crystal; symmetry; method; density [g/cm³]; energy above competing phases [meV/atom]; cohesive energy [eV/atom]; states at Fermi level [per eV per atom]
trigonal Hf3MnTe4; No. 164; r2SCAN+rVV10; 8.23; 312; 4.68; 0.40